| Crystal | Case | Functional | Remark | Proportion of the band due to the named motion [%] |
|---|---|---|---|---|
| α-cristobalite SiO2(101) surface with 4.9 single silanol groups per nm² | band of the rock of CH3 bonded to two Al (the lower in wavenumber of 2 such; one mode per cell) at the reacting site after the step O-SiMe3* + Al2Me6 → O-Al2Me5* + SiMe4 (earlier: SiMe3(NMe2) binds at O-H and loses NMe2 as HNMe2), cell area 1.6 nm² | r²SCAN+rVV10 | the product may have lower forms | 73 |
| clean Ir(111) | band of the rock of CH3 bonded to C (the 3rd highest in wavenumber of 3 such; 4 modes per cell) at the reacting site before the step ZnEt* → Zn* + Et* (earlier: ZnEt2 dissociates at its bond to Et), cell area 1.0 nm² | r²SCAN+rVV10 | noisy force constants | 55 |